Computed values

HSE06-D3(BJ)//r2SCAN+rVV10 gives the reaction O-H* + HfCpCl3 → O-HfCl3* + CpH (HfCpCl3 = trichloro(cyclopentadienyl)hafnium) at a full inhibitor layer of (dimethylamino)trimethylsilane (bound by SiMe3(NMe2) + H* → SiC3H9* + C2H7N; 2.5 per nm²) on amorphous HfO2 surface with an OH density of 6.7 nm⁻² (1.19 nm² supercell) (remark: not checked against measurements; one patch of a glass that a learned potential made) a transition-state level, with the zero of energy at the separated reactants of 0.91 eV, a transition-state energy relative to the adsorbed state of 1.84 eV, a change in transition-state energy due to the inhibitor (inhibited − uninhibited, most favorable site on each) of 2.21 eV, an energy of the adsorbed products relative to the separated reactants of -0.38 eV and an overall reaction energy, separated reactants to separated products of -0.40 eV.